Calculated properties

The recoil ejection of HfF from the surface of initially bare amorphous HfO2, then modified (O replaced by 2 F: 7.5 per nm²) (kick along the outward normal to the group HfF as a whole, which has 6 Hf-F bonds to the surface and whose Hf lies 1.82 Å below the highest atom, 1.19 nm² cell at 0 K) was studied in DFT (r2SCAN) (remark: a learned potential made the glass), where its average Hf-F bond length to the surface before the kick equals 2.10 Å, its Hf-F bond distance internal to the group, pre-kick equals 1.86 Å, its net Bader charge on the group before the kick equals 2.17 e, its Bader effective charge of the struck hafnium atom before momentum transfer equals 2.80 e and its mean Bader charge ⟨q_F⟩ of its bonding partners before the recoil equals -0.74 e.